* VCoSi [Pnma], -3% biaxial strain in the (100) plane, other dimensions held: GGA-PBE mean distance to the nearest neighbour 2.285 Å, shortest distance from Co to its first shell of neighbours 2.194 Å, longest distance from Co to its first shell of neighbours 2.270 Å
* Se4VW, 2D sheet, +2% biaxial strain in its plane: GGA-PBEsol mean distance to the nearest neighbour 2.495 Å, height between the outermost atoms 3.216 Å, shortest distance from Se to its first shell of neighbours 2.478 Å, longest distance from Se to its first shell of neighbours 2.531 Å
* BiBrS, 2D sheet, -1.5% biaxial strain in its plane: GGA-PBEsol mean distance to the nearest neighbour 2.811 Å, height between the outermost atoms 6.628 Å, shortest distance from Bi to its first shell of neighbours 2.772 Å, longest distance from Bi to its first shell of neighbours 2.889 Å
* tetragonal CoFePt2 [No. 123], on the lattice of CoNi2Fe: GGA-PBE mean distance to the nearest neighbour 2.480 Å, mean distance from the Pt site to its 12 nearest neighbours 2.504 Å
* TaV5N6 [P-6m2], on the lattice of TaW5N6: GGA-PBE mean distance to the nearest neighbour 2.195 Å, mean distance from the V site to its 6 nearest neighbours 2.190 Å
* PtS2, 2D sheet: GGA-PBE mean distance to the nearest neighbour 2.403 Å, height between the outermost atoms 2.464 Å, lattice constant a 3.573 Å, mean distance from the S site to its 3 nearest neighbours 2.403 Å
* orthorhombic CoNi2Si6 [No. 71], -1.5% biaxial strain in the (001) plane, other dimensions held: DFT-LDA mean distance to the nearest neighbour 2.268 Å, shortest distance from Co to its first shell of neighbours 2.265 Å, longest distance from Co to its first shell of neighbours 2.267 Å
* β-cristobalite-type GeO2 [No. 122]: GGA-PBEsol (remark: doubtful) mean distance to the nearest neighbour 1.771 Å, mean distance from the Ge site to its 4 nearest neighbours 1.771 Å
* hexagonal ordered Ge1.5Si1.5N4 [No. 174], +3% biaxial strain in the (0001) plane, other dimensions held: GGA-PBEsol mean distance to the nearest neighbour 1.798 Å, shortest distance from Ge to its first shell of neighbours 1.847 Å, longest distance from Ge to its first shell of neighbours 1.901 Å
* orthorhombic Si4TaTi3 [No. 25], on the lattice of ZrTi3Si4: GGA-PBEsol mean distance to the nearest neighbour 2.613 Å, mean distance from the Ta site to its 12 nearest neighbours 2.808 Å
* ilmenite-type CaO3Sn, +1% uniaxial strain along [0001], other dimensions held: GGA-PBEsol mean distance to the nearest neighbour 2.112 Å, shortest distance from O to its first shell of neighbours 2.068 Å, longest distance from O to its first shell of neighbours 2.461 Å
* SnGe2O6 [C222], on the lattice of SnSi2O6: GGA-PBEsol mean distance to the nearest neighbour 1.728 Å, mean distance from the Ge site to its 4 nearest neighbours 1.707 Å